Calculated properties

| crystal | space group | case | theory | result |
|---|---|---|---|---|
| germanium disulfide | #122 | Sb at the Ge position, 1 in 16 | PBEsol+D3(BJ) | net spin moment of the cell 1 μB; largest spin moment on one atom 0.175 μB |
| ZrPdGe | #11 | (010) surface, 5.9 Å film | DFT (r2SCAN) | density of states within about 0.2 eV of the Fermi level 0.575 states/eV per atom |
| HfTi2Te3 | P-62c | - | PET-OMat-S (machine-learned potential) | shear modulus (Hill average) 60.82 GPa; Young's modulus (Hill average) 149.4 GPa; highest zone-centre vibration of the computed cell 243.9 cm⁻¹; energy of mixing from TiTe and HfTe in the P-6m2 structure 10.69 meV/atom; Poisson's ratio (Hill average) 0.228; longitudinal speed of sound in a polycrystal 4.599 km/s |
| Nb4Mo3Ru2 | P-3m1 | - | MS-PBEl | density of states within about 0.2 eV of the Fermi level 0.639 states/eV per atom |
| Mn5Si3-type Zr5Si3 | P63/mcm | In substituting for Si, 1 in 12 | DFT (r2SCAN) | substitution energy 1.65 eV |
| Ag2CuAl2 | #166 | neutral Al vacancy, 35-atom cell | SOGGA | density of states within about 0.4 eV of the Fermi level 0.326 states/eV per atom |
| Rb4OBr2 | #139 | (100) surface, 13.5 Å film | DFT (r2SCAN) | surface energy 0.17 J/m2 |
| chalcopyrite cadmium silicon phosphide | - | Ge at the Cd position, 1 in 10 | PET-OMat-S (machine-learned potential) | substitution energy 1.45 eV |